Calculated properties

Compound & Symmetry & Case & Theory & Result & measured \\
\hline
Mo6PtAl & Pm-3 & - & DFT-PBEsol & lowest optical phonon at the zone centre (negative if imaginary) 125.9 cm⁻¹ & - \\
Cd$_5$S$_6$Zn & P3m1 & (0001)-plane biaxial strain: -1% & DFT-PBEsol & lowest optical phonon at the zone centre (negative if imaginary) 26.12 cm⁻¹ & - \\
Co$_3$Fe$_2$Ni$_3$ & Fmmm & - & EAM (force field) & lowest optical phonon at the zone centre (negative if imaginary) 106.8 cm⁻¹ & - \\
IMgPZn & P3m1 & biaxially strained by +1.6% in the (0001) plane, cell otherwise fixed & AM05 & lowest optical phonon at the zone centre (negative if imaginary) 51.82 cm⁻¹ & - \\
NiRu & P4/mmm & - & DFT-PBEsol & lowest optical phonon at the zone centre (negative if imaginary) 184.4 cm⁻¹ & - \\
ZnO & P42/mnm & at 6 GPa & DFT (LDA) & lowest optical phonon at the zone centre (negative if imaginary) -33.79 cm⁻¹ & - \\
ZrO2 & P42/nmc & +3.6% biaxial strain in the (001) plane & DFT-PBE & lowest optical phonon at the zone centre (negative if imaginary) -75.41 cm⁻¹ & - \\
Si2GeSn & P3m1 & - & PET-MAD-S 1.6 (machine-learned potential) & lowest optical phonon at the zone centre (negative if imaginary) 76.01 cm⁻¹ & - \\
NaGe3 & Pm-3m & - & DFT-PBEsol & lowest optical phonon at the zone centre (negative if imaginary) -63.82 cm⁻¹ & - \\
O$_3$SrTi & Amm2 & same cell size and shape as BaTiO$_3$ & DFT-PBE & lowest optical phonon at the zone centre (negative if imaginary) -63.06 cm⁻¹; mean electronic relative permittivity 5.297; long-wavelength refractive index (mean over directions) 2.301 & unstrained O3SrTi (Pm-3m): electronic permittivity = 6.2 (square of refractive index), refractive index = 2.41 (visible light) \\
MgPbSe$_2$ & P3m1 & same cell size and shape as PbCdSe$_2$ & DFT-PBE & lowest optical phonon at the zone centre (negative if imaginary) 31.42 cm⁻¹ & - \\
Al$_2$GaN$_4$Sc & Pm & +2.25% uniaxial deformation along [010], cell otherwise fixed & DFT-PBEsol & lowest optical phonon at the zone centre (negative if imaginary) 152.4 cm⁻¹; mean electronic relative permittivity 5.610; long-wavelength refractive index (mean over directions) 2.369 & - \\